Al2Mo (P4/mmm, #123), under biaxial strain of +1.5% in the (001) plane by r²SCAN → density of states within about 0.2 eV of the Fermi level 0.459 states/eV per atom, mean Fermi velocity 4.299 10⁵ m/s, energy relative to the unstrained cell 5.380 meV/atom, mean in-plane stress, positive in tension 2.995 GPa
PbGe7 (P3m1, #156) by GGA-PBEsol → density of states within about 0.2 eV of the Fermi level 0.127 states/eV per atom
ordered Hf0.5Ti0.5N (P-6m2, #187), +1% [1-100] uniaxial strain by GGA-PBEsol → density of states within about 0.2 eV of the Fermi level 0.264 states/eV per atom, energy relative to the unstrained cell 1.406 meV/atom, uniaxial stress, positive in tension 4.730 GPa
TiVSi2 (Cmmm, #65) by r²SCAN → density of states within about 0.2 eV of the Fermi level 0.581 states/eV per atom, mean Fermi velocity 3.640 10⁵ m/s
AuO2 (I41/amd, #141) by GGA-PBEsol → density of states within about 0.2 eV of the Fermi level 0.408 states/eV per atom
MnPtNi2 (Pmmm) by GGA-PBE → density of states within about 0.2 eV of the Fermi level 1.237 states/eV per atom, mean Fermi velocity 2.265 10⁵ m/s, spin polarisation near the Fermi level -15.33 %, largest spin moment on one atom 3.456 μB
ordered Hf0.25Zr0.5Ti0.25Si (Pmm2, #25), external pressure of 4 GPa by DFT-LDA → density of states within about 0.2 eV of the Fermi level 0.400 states/eV per atom
simple cubic Ge (Pm-3m, #221) by GGA-PBE → density of states within about 0.2 eV of the Fermi level 0.482 states/eV per atom, mean Fermi velocity 14.11 10⁵ m/s, shear modulus (Hill average) 23.73 GPa, Young's modulus (Hill average) 63.85 GPa, elastic constant C11 147.1 GPa, elastic constant C12 29.65 GPa [expt.: Ge (Fd-3m): shear modulus 55.7 GPa (isotropic average), Young's modulus 130.3 GPa (298 K, quasi-isotropic)]